Sc2AlN3 (P-3m1), neutral Sc vacancy (site 1 of 3), 48-atom cell | DFT-PBE | mean outward NN displacement Δr around the defect 0.099 Å | largest atomic shift in the host crystal 0.108 Å
InGaPAs (#24), neutral antisite P on the Ga sublattice (P_{Ga}), 32-atom cell | DFT-PBE | mean outward NN displacement Δr around the defect -0.019 Å | largest atomic shift in the host crystal 0.070 Å
TaVN2 (#187), neutral Ta vacancy (Vac_{Ta}), 36-atom cell | DFT-PBEsol | mean outward NN displacement Δr around the defect 0.091 Å | largest atomic shift in the host crystal 0.131 Å
W4SSe7 (P3m1), neutral S-on-W antisite (site 2 of 4), 36-atom cell | PBE+D3(BJ) | mean outward NN displacement Δr around the defect 0.067 Å | largest atomic shift in the host crystal 0.145 Å
NaFeO2 (C2/m), neutral Fe vacancy, 32-atom cell | DFT-PBEsol | mean outward NN displacement Δr around the defect 0.230 Å | largest atomic shift in the host crystal 0.344 Å
LaYNb2O8 (#5), neutral O vacancy (V_{O}) (site 1 of 4), 24-atom cell | DFT-r2SCAN | mean outward NN displacement Δr around the defect 0.014 Å | largest atomic shift in the host crystal 0.175 Å
GeTi3O8 (#71), neutral Ti vacancy (V_{Ti}) (site 1 of 2), 36-atom cell | DFT-PBEsol | mean outward NN displacement Δr around the defect 0.149 Å | largest atomic shift in the host crystal 0.207 Å
WMoSe3Te (#156), neutral antisite W on the Te sublattice (W_{Te}), 24-atom cell | r2SCAN+rVV10 | mean outward NN displacement Δr around the defect -0.199 Å | largest atomic shift in the host crystal 0.218 Å
Li2TaNbO6 (#146), neutral Li vacancy (V_{Li}) (site 2 of 2), 40-atom cell | DFT-PBEsol | mean outward NN displacement Δr around the defect 0.109 Å | largest atomic shift in the host crystal 0.144 Å
chalcopyrite beryllium silicon nitride (#122), neutral Si vacancy (V_{Si}), 32-atom cell | DFT-r2SCAN | mean outward NN displacement Δr around the defect 0.626 Å | largest atomic shift in the host crystal 0.653 Å
Hf3TiN4 (#221), neutral antisite Hf on the Ti sublattice (Hf_{Ti}), 32-atom cell | DFT-PBE | mean outward NN displacement Δr around the defect 0.005 Å | largest atomic shift in the host crystal 0.026 Å
2H-molybdenum disulfide (#194), neutral S vacancy (V_{S}), under +0.75% of biaxial strain in the (0001) plane, 24-atom cell | PBE+D3(BJ) | mean outward NN displacement Δr around the defect -0.024 Å | largest atomic shift in the host crystal 0.038 Å
Zr2Ti3N5 (#166), neutral Ti vacancy (V_{Ti}) (site 1 of 2), 40-atom cell | DFT-r2SCAN | mean outward NN displacement Δr around the defect 0.099 Å | largest atomic shift in the host crystal 0.113 Å
CoAl (cobalt aluminide) (#166), neutral antisite Al on the Co sublattice (Al_{Co}), 32-atom cell | DFT-PBEsol | mean outward NN displacement Δr around the defect 0.040 Å | largest atomic shift in the host crystal 0.114 Å
Co2Ni3Al5 (Cmmm), neutral Al-on-Ni antisite (site 1 of 2), 40-atom cell | DFT-PBEsol | mean outward NN displacement Δr around the defect 0.115 Å | largest atomic shift in the host crystal 0.143 Å
Ge6Si5C (#156), neutral Ge vacancy (V_{Ge}) (site 2 of 6), 36-atom cell | DFT-PBEsol | mean outward NN displacement Δr around the defect -0.442 Å | largest atomic shift in the host crystal 0.500 Å
HgZn2Sn3P6 (#115), neutral antisite Hg on the Zn sublattice (Hg_{Zn}), 24-atom cell | DFT-PBE | mean outward NN displacement Δr around the defect 0.140 Å | largest atomic shift in the host crystal 0.163 Å
MoNiP2 (#164), neutral P vacancy (V_{P}), under +0.8% of biaxial strain in the (0001) plane (on the ordered crystal's own axes), 36-atom cell | DFT-PBEsol | mean outward NN displacement Δr around the defect 0.102 Å | largest atomic shift in the host crystal 0.186 Å
Th2CeO6 (#71), neutral Ce vacancy (V_{Ce}), 36-atom cell | DFT-PBEsol | mean outward NN displacement Δr around the defect 0.165 Å | largest atomic shift in the host crystal 0.183 Å
Si2GeN4 (Imma), neutral Si vacancy (4-fold site), 28-atom cell | DFT-PBE | mean outward NN displacement Δr around the defect 0.309 Å | largest atomic shift in the host crystal 0.440 Å
NbMoSe2S2 (#156), neutral antisite Se on the Mo sublattice (Se_{Mo}), 24-atom cell | PBE+D3(BJ) | mean outward NN displacement Δr around the defect 0.109 Å | largest atomic shift in the host crystal 0.215 Å
rutile GeO2 (P42/mnm), neutral O vacancy, 24-atom cell | DFT-PBEsol | mean outward NN displacement Δr around the defect -0.051 Å | largest atomic shift in the host crystal 0.110 Å
CdSn5S6 (#6), neutral antisite S on the Sn sublattice (S_{Sn}) (site 3 of 5), 24-atom cell | r2SCAN+rVV10 | mean outward NN displacement Δr around the defect 0.246 Å | largest atomic shift in the host crystal 0.489 Å
MgGeO3 (magnesium metagermanate) (#155), neutral antisite Ge on the Mg sublattice (Ge_{Mg}), 40-atom cell | DFT-PBE | mean outward NN displacement Δr around the defect 0.119 Å | largest atomic shift in the host crystal 0.184 Å
SnSiO4 (#20), neutral antisite Si on the Sn sublattice (Si_{Sn}), 24-atom cell | DFT-PBEsol | mean outward NN displacement Δr around the defect -0.320 Å | largest atomic shift in the host crystal 0.354 Å
Nb2Se3Te (#156), neutral Se vacancy (V_{Se}) (site 1 of 3), under +1% of biaxial strain in the (0001) plane, 24-atom cell | PBE+D3(BJ) | mean outward NN displacement Δr around the defect 0.200 Å | largest atomic shift in the host crystal 0.476 Å
Pt2CuAl6 (P-3m1), neutral Cu vacancy, 36-atom cell | DFT-r2SCAN | mean outward NN displacement Δr around the defect -0.007 Å | largest atomic shift in the host crystal 0.032 Å
CuSn3O4 (#25), neutral Sn vacancy (V_{Sn}) (site 2 of 2), 32-atom cell | PBE+D3(BJ) | mean outward NN displacement Δr around the defect 0.064 Å | largest atomic shift in the host crystal 0.207 Å
Mo2SeTe3 (#156), neutral Se vacancy (V_{Se}), 24-atom cell | rev-vdW-DF2 | mean outward NN displacement Δr around the defect -0.026 Å | largest atomic shift in the host crystal 0.035 Å
Al6PAs2Sb3 (#156), neutral antisite Al on the Sb sublattice (Al_{Sb}) (site 1 of 3), 48-atom cell | DFT-PBEsol | mean outward NN displacement Δr around the defect -0.064 Å | largest atomic shift in the host crystal 0.128 Å
SiGe (#51), neutral antisite Si on the Ge sublattice (Si_{Ge}), under -1.2% of biaxial strain in the (100) plane ({110} on the underlying cubic axes), 32-atom cell | DFT-PBEsol | mean outward NN displacement Δr around the defect -0.039 Å | largest atomic shift in the host crystal 0.040 Å
SnSSe (R3m), neutral Sn vacancy (site 2 of 2), 24-atom cell | DFT-PBEsol | mean outward NN displacement Δr around the defect -0.002 Å | largest atomic shift in the host crystal 0.162 Å